Simulation summary

orthorhombic chromium(III) oxychloride (Pmmn, No. 59) by revPBE+D3 -> Cr spin moment 2.36 μ_B